{"compound": "orthorhombic NiSi", "space_group": "Pmmn", "method": "DFT-PBEsol", "electronic DOS g(E_F) [states/eV per atom]": 0.272, "average band velocity magnitude at E_F [10⁵ m/s]": 5.962, "energy relative to the Pnma phase [meV/atom]": 42.52}
{"compound": "cubic ZnTeO₄", "space_group": "F4̄3m", "method": "DFT-PBEsol", "remark": "doubtful", "directionally averaged hole effective mass (harmonic mean) [m_0]": 3.323}
{"compound": "trigonal Pt₃Ni₅Si₄", "space_group": "P3m1", "system": "(101̄0) biaxial strain, ε = +2.25%", "method": "PET-OMat-S (machine-learned potential)", "strain energy [meV/atom]": 7.669, "mean in-plane normal stress in the tension-positive convention [GPa]": 4.207}
{"compound": "monoclinic HgZrTa₂O₈", "space_group": "Cm", "method": "DFT-PBE", "ρ [g cm⁻³]": 7.850, "average distance from each atom to its closest neighbor [Å]": 1.987, "lattice parameter a [Å]": 15.93, "unit-cell parameter b [Å]": 3.787, "cell parameter along the c axis [Å]": 5.492, "conventional unit cell angle β [deg]": 93.61}
{"compound": "Mg2BVO6", "space_group": "R3", "method": "PET-MAD-S 1.6 (machine-learned potential)", "compression modulus [GPa]": 135}
{"compound": "cubic CaTiO₃", "method": "DFT-r2SCAN", "calculated min. direct gap [eV]": 2.821, "experimental value": "CaTiO3 (orthorhombic perovskite, Pnma): smallest direct gap = 3.5 eV (Gamma-Gamma, approximate)"}
{"compound": "cubic PtPdSi", "space_group": "F4̄3m", "method": "DFT-r2SCAN", "mean atomic volume [A^3/atom]": 15.3}
{"compound": "monoclinic Sn₄S₅Se₃", "space_group": "Cm", "system": "Cm site ordering, fraction of unlike pairs = 50%", "method": "PBE+D3(BJ)", "heat of formation [eV atom⁻¹]": -0.46}